Calculated properties

Within DFT (r2SCAN), VMn4Ru in C2 is found to have a Bader partial charge averaged over V sites of 0.91 e, a Bader partial charge averaged over Mn sites of 0.00 e and a Bader partial charge averaged over Ru sites of -0.92 e.

hexagonal MgS in P6$_{3}$mc was studied in r2SCAN shifted to the HSE06 gap, where its ordinary refractive index at 589 nm equals 2.02 and its refractive index along the c axis at 589 nm equals 2.03. Experiment gives MgS (B1, Fm-3m) a refractive index of 2.271 (at 589 nm). Experiment gives MgS (Fm-3m) a refractive index of 2.268 (at 589 nm, 298 K).

Within DFT (r2SCAN), ScAgAu3 in Cm is found to have a σ$_{abs}$/V for a small spherical nanoparticle in water at λ = 400–700 nm of 16 μm²/μm³ and a σ$_{abs}$/V for a small spherical nanoparticle in water at λ = 700–1350 nm of 3.6 μm²/μm³.

tetragonal VNi$_{3}$Ga$_{2}$ in P4/mmm was studied in DFT (r2SCAN), where its Ga 4p PDOS per atom integrated over occupied states equals 2.5 and its occupied Ga 4p band center relative to the Fermi level equals -4.74 eV.